Q: What does r2SCAN+rVV10 give for the (01-11) surface of Pr3RhTe4 [P32] (remark: may be polar)?
A: The surface energy is 0.91 J/m2.

Q: What does r2SCAN+rVV10 give for the (101) β-lead(IV) oxide surface [P4_2/mnm, no. 136]?
A: The surface energy is 1.20 J/m2.

Q: What does r2SCAN give for a (010) slab of Pt2CuB (platinum copper boride) [Immm, no. 71]?
A: The surface energy is 1.72 J/m2.

Q: What does r2SCAN give for the (100) surface of Mg4Cd3Se2S5 [I-4m2]?
A: The surface energy is 0.53 J/m2.